First-principles data

According to r2SCAN, Pb4HgTe5 (I4/mmm) (+2% biaxial strain in the (001) plane) has a lattice parameter along the a axis of 4.675 Å, a unit-cell parameter c of 31.92 Å, a D_calc of 7.937 g/cc, a mean nearest-neighbour distance of 3.112 Å, a shortest Pb–neighbor distance in the first coordination shell of 3.099 Å and a maximum first-shell Pb–neighbour separation r_max of 3.348 Å.
At the rSCAN level, lanthanum tin selenide (La4SnSe3) (#139) shows a DOS within ~0.2 eV of EF of 0.431 states/eV per atom.